First-principles data

Task: estimate the GGA-PBE result for Ba4Zn2BiSb3 (Cm).
Answer: theoretical density 5.587 g/cc, mean NN distance 3.055 Å, lattice constant a 16.08 Å, cell parameter along the b axis 7.098 Å, lattice constant c 7.311 Å and angle between the a and c axes of the conventional cell 116.7 degrees

Task: estimate the GGA-PBE result for K2BiNbO6 (#225).
Answer: theoretical density 5.634 g/cc, mean NN distance 2.193 Å, lattice constant a 8.249 Å and mean separation ⟨d⟩ between potassium and its 3 closest neighbors 2.917 Å

Task: estimate the GGA-PBEsol result for Ni2MnAl (#123).
Answer: theoretical density 7.090 g/cc, mean NN distance 2.504 Å, mean separation ⟨d⟩ between aluminum and its 8 closest neighbors 2.504 Å and mean separation ⟨d⟩ between manganese and its 8 closest neighbors 2.504 Å

Task: estimate the GGA-PBE result for HfTiO4 (Pmn21).
Answer: theoretical density 6.882 g/cc, mean NN distance 2.003 Å, lattice constant a 3.118 Å, cell parameter along the b axis 9.486 Å, lattice constant c 4.737 Å and mean separation ⟨d⟩ between hafnium and its 6 closest neighbors 2.080 Å
In the lab, HfTiO4 (Pbcn) shows a density of 7.21 g/cm³.